Simulation summary

Within r²SCAN+rVV10, a surface Ru atom (bonded to 6 Al and 4 Ru, and to P of the adsorbate; 0.1 Å above the adsorbate-free surface's top heavy atom) beside intact adsorbed PH3 on pristine RuAl(110) (coverage 1.00 per nm²) (remark: at best metastable, as a reacted form is lower) is found to have a shortest Ru–Al bond length of 2.57 Å, a longest Ru-Al bond distance of 2.66 Å, a shortest Ru-Ru bond distance of 3.01 Å, a largest bond length d(Ru–Ru) of 3.05 Å and a distance from surface Ru to the bonded P atom of the adsorbate of 2.28 Å.